{"formula": "aqueous Si-O bond breaking by two HF etchant molecules in the Si(CH3)(OH)2-OSiH3 cluster model of low-k carbon-doped oxide", "case": "3 further explicit waters, etchant at 1 mol/L, its parts already together, associative path", "xc": "r²SCAN-D4/SMD//B3LYP-D4", "remark": "this method missed its lab check", "ΔG_RC relative to isolated reactants (T = 25 °C) [kJ/mol]": 14.5}
{"formula": "reaction Si(OSiH3)3-OSiH3 + HO2⁻ (aq, Si-O cleavage, anion O-O bond kept, SiO2 cluster model)", "case": "3 further explicit waters, etchant at 1 mol/L, associative path", "xc": "PBE0-D3(BJ)/SMD//B3LYP-D4", "remark": "this method missed its lab check", "ΔG_RC relative to isolated reactants (T = 25 °C) [kJ/mol]": 29.7, "activation free energy from the separated reactants to the first transition state (Si–O bond formation) at 25 °C [kJ/mol]": 48.8, "G_rel of the intermediate (adduct, 25 °C, separated reactants as reference) [kJ/mol]": 15.2, "relative Gibbs energy of TS2 (Si-O cleavage and H transfer, 25 °C, separated reactants = 0) [kJ/mol]": 60.0, "relative free energy of the product complex (PC) at 25 °C, with the sum of the isolated reactants set to zero [kJ/mol]": 23.4}